Calculated properties

1. Na2MgZnSTe2 (space group Cm): PBEsol ΔE_f -0.9 eV/atom
2. Zr2AgGa (space group P4/mmm): r2SCAN ΔE_f -0.3 eV/atom
3. SrAl4 (space group I4/mmm): LDA ΔE_f -0.2 eV/atom
4. CaMg2Ga4 (space group I4/mmm): LDA (remark: doubtful: it includes the strain energy of another functional's geometry) ΔE_f -0.3 eV/atom
5. TiPtNi2 (space group Cmcm): PBEsol ΔE_f -0.7 eV/atom
6. V3CoIr2 (space group C2/m): PBEsol ΔE_f -0.4 eV/atom
7. Pt4SSe7 (space group P3m1): r²SCAN+D3(BJ) ΔE_f -0.4 eV/atom
8. W2ReS5Te (space group Cm): HSE06+D3(BJ) ΔE_f -0.7 eV/atom
9. Ti8PbGe3 (space group Imm2): vdW-DF3-opt2 (remark: doubtful: it includes the strain energy of another functional's geometry) ΔE_f -0.4 eV/atom
10. LaYRu2Si2 (space group P4mm): PET-OMat-S (machine-learned potential) ΔE_f -0.8 eV/atom
11. BaZrAs2O8 (space group P-3): MACE-MPA-0+D3(BJ) (machine-learned potential) ΔE_f -2.3 eV/atom
12. AgSn5 (space group Cmmm): LDA ΔE_f 0.2 eV/atom
13. Sr2CuPdCl8 (space group Fmmm): HSE06 (remark: not the ground state) ΔE_f -1.7 eV/atom
14. RhNiP (space group F-43m): PBEsol ΔE_f -0.7 eV/atom
15. Ba3BeN2Se (space group P4/mmm): HSE06 ΔE_f -0.9 eV/atom
16. Rb2AgAlBr6 (space group Fm-3m): r2SCAN ΔE_f -1.5 eV/atom
17. LaNiSn2Ge (space group I4mm): WC ΔE_f -0.6 eV/atom
18. half-Heusler ScPdBi (space group F-43m): MS-B86bl ΔE_f -0.9 eV/atom
19. Zr6AlGa2C3 (space group C2/m): HSE06 ΔE_f -0.8 eV/atom
20. LaYCuGe (space group Amm2): PET-MAD-S 1.6 (machine-learned potential) ΔE_f -0.6 eV/atom
21. ZrTa2C (space group Cmmm): PBEsol ΔE_f -0.4 eV/atom
22. Be4CdSSe4 (space group Imm2): r²SCAN+D3(BJ) (remark: doubtful: it includes the strain energy of another functional's geometry) ΔE_f -0.9 eV/atom
23. BaSrIrNiO6 (space group F-43m): r2SCAN ΔE_f -1.9 eV/atom
24. Zr2CSb (space group P63/mmc): PBEsol ΔE_f -0.9 eV/atom
25. Ba3Zn3AsP2H3 (space group R3): r²SCAN+D3(BJ) (remark: doubtful: it includes the strain energy of another functional's geometry) ΔE_f -0.9 eV/atom
26. BaZnSi (space group P-6m2): SG4 ΔE_f -0.4 eV/atom
27. ZnTeO4 (space group P2/c): RPA@r²SCAN ΔE_f -1.3 eV/atom
28. Mg2Cd3HgS6 (space group P3m1): LDA ΔE_f -0.9 eV/atom
29. Fe2PtPd (space group P4/mmm): vdW-DF (remark: doubtful: it includes the strain energy of another functional's geometry) ΔE_f -0.2 eV/atom
30. Cs2NaScH6 (space group Fm-3m): LDA ΔE_f -0.4 eV/atom
31. Ca2Ru4Ge2AsP (space group Amm2): SCAN+rVV10 ΔE_f -0.8 eV/atom
32. W3Al2Si4 (space group C2): PBEsol ΔE_f -0.4 eV/atom